formula & case & method & remark & result \\
\hline
glassy Ga2O3 & Ga atom (neighbours O at 1.81, 1.92, 1.97 and 2.05 Å; H at 1.70 Å; nearest metal Ga at 3.01 Å; 1.7 Å from the defect) at an O vacancy holding one H (charge 0; as H on metal; the missing O was bonded to 3 Ga; nearest metals Ga at 1.9 Å, Ga at 2.2 Å, Ga at 2.3 Å, Ga at 3.0 Å and Ga at 3.5 Å) & HSE06 on r2SCAN geometries & not checked against measurements; a learned potential made the glass; this method's Ga and In couplings were 30 to 70% too small in two measured radicals; the isotropic part lacks core polarization; this form is never the stable one in HSE06 & ⁶⁹Ga isotropic HFC constant 194 MHz; principal value of A(⁶⁹Ga) with the smallest magnitude 186 MHz; ⁶⁹Ga hyperfine tensor eigenvalue of second-largest magnitude 186 MHz; ⁶⁹Ga hyperfine tensor eigenvalue of greatest magnitude 210 MHz \\
amorphous oxide with a metal composition of In:Ga:Zn = 1:1:2 & Ga atom (neighbours O at 1.81, 1.82 and 1.86 Å; nearest metal Ga at 2.85 Å; 1.35 Å from the defect) at an O vacancy with one H 3.4 Å away (charge 0; as H on metal; the missing O was bonded to 2 Ga and 1 Zn; the metals nearest to the vacant site are Ga at 1.3 Å, Ga at 2.0 Å, Zn at 2.6 Å, Zn at 3.1 Å and Zn at 3.4 Å) & LAK on r2SCAN geometries & not checked against measurements; a learned potential made the glass; the isotropic part lacks core polarization; this form is never the stable one in HSE06 & ⁶⁹Ga isotropic HFC constant 331 MHz; principal value of A(⁶⁹Ga) with the smallest magnitude 283 MHz; ⁶⁹Ga hyperfine tensor eigenvalue of second-largest magnitude 287 MHz; ⁶⁹Ga hyperfine tensor eigenvalue of greatest magnitude 423 MHz \\
amorphous Ga-Zn oxide (Ga:Zn = 5:1) & metal with the most spin at an O vacancy (charge +1) & HSE06 on r2SCAN geometries & not checked against measurements; a learned potential made the glass; this method's Ga and In couplings were 30 to 70% too small in two measured radicals; the isotropic part lacks core polarization; such forms are almost never the stable ones; some sites may ionize in a larger cell; some sites aren't minima in HSE06 & isotropic ⁶⁹Ga hyperfine coupling, mean over 32 sites where that is Ga 2392 MHz; lowest isotropic hyperfine coupling of gallium-69 over 32 sites where that is Ga 684 MHz; maximum isotropic hyperfine coupling constant of ⁶⁹Ga over 32 sites where that is Ga 4409 MHz; 1σ spread of ⁶⁹Ga A_iso over 32 sites where that metal is Ga 1008 MHz; isotropic ⁶⁹Ga hyperfine coupling (mean over the 25 sites where it's bonded to 3 O) 2496 MHz \\
amorphous InGaZnO4 (cooled at 270 K/ps) & Ga atom (neighbours O at 1.89, 1.89 and 1.94 Å; nearest metal In at 2.99 Å; 1.88 Å from the defect) with the most spin in its sphere at an O vacancy holding one H (charge 0; as H on metal; the missing O was bonded to 2 In and 1 Ga; nearest metals Ga at 1.9 Å, In at 2.3 Å, Zn at 2.7 Å, In at 2.7 Å and In at 3.6 Å) & LAK on r2SCAN geometries & not checked against measurements; a learned potential made the glass; it may ionize in a larger cell; the isotropic part lacks core polarization; this form is never the stable one in HSE06 & ⁶⁹Ga isotropic HFC constant 4352 MHz; principal value of A(⁶⁹Ga) with the smallest magnitude 4268 MHz; ⁶⁹Ga hyperfine tensor eigenvalue of second-largest magnitude 4270 MHz; ⁶⁹Ga hyperfine tensor eigenvalue of greatest magnitude 4518 MHz \\
a-Ga-Zn-O (cation ratio Ga:Zn = 2:1) & Ga atom (neighbours O at 1.83, 1.85 and 1.85 Å; nearest metal Ga at 2.81 Å; 3.41 Å from the defect) with the most spin in its sphere at an O vacancy holding one H (charge 0; as H on metal; the missing O was bonded to 2 Ga and 1 Zn; nearest metals Ga at 1.6 Å, Zn at 1.8 Å, Ga at 3.0 Å, Zn at 3.3 Å and Ga at 3.4 Å) & LAK on r2SCAN geometries & not checked against measurements; a learned potential made the glass; the isotropic part lacks core polarization; this form is never the stable one in HSE06 & ⁶⁹Ga isotropic HFC constant 1454 MHz; principal value of A(⁶⁹Ga) with the smallest magnitude 1385 MHz; ⁶⁹Ga hyperfine tensor eigenvalue of second-largest magnitude 1389 MHz; ⁶⁹Ga hyperfine tensor eigenvalue of greatest magnitude 1588 MHz \\